Calculated properties

formula & symmetry & functional & result \\
\hline
LuMgAu$_{2}$ & Fm$\bar{3}$m & r2SCAN meta-GGA & imaginary part of the interband dielectric function at 0.5 eV 95; imaginary part of the interband dielectric function at 0.75 eV 42; imaginary part of the interband dielectric function at 1 eV 14; imaginary part of the interband dielectric function at 1.25 eV 6.9; imaginary part of the interband dielectric function at 1.5 eV 4.8; imaginary part of the interband dielectric function at 2 eV 3.8 \\
Ti$_{2}$Pd$_{6}$Cu & Fmmm & r2SCAN meta-GGA & atomic volume 14.7 Å³ per atom \\